TiZrCa<sub>2</sub>Si<sub>2</sub>O<sub>10</sub> in P-1 by PBE0 => magnetic moment 0.00 μB per atom